DFT results

[HSE06] amorphous In-Ta-O (In:Ta = 5:1) (remark: a learned potential made the glass; not checked against measurements; this method's gaps are too narrow, to judge by measurements on In-Ga-Zn oxides; larger cells give narrower gaps): computed Eg including tail states = 2.60 eV
[HSE06 on r²SCAN+rVV10 cells] amorphous Zn2SiO4 (remark: a learned potential made the glass): computed Eg (tail states included) = 4.15 eV